## a Si dangling bond (backed by three O) with added H near the interface of SiO2 on Si(111), 4.8 Å into the amorphous SiO2 from interface 2
r2SCAN meta-GGA results
remark: one site in one model; shallow levels aren't counted; a lower structure may be missing
q for all EF within the Si band gap: 0.00 e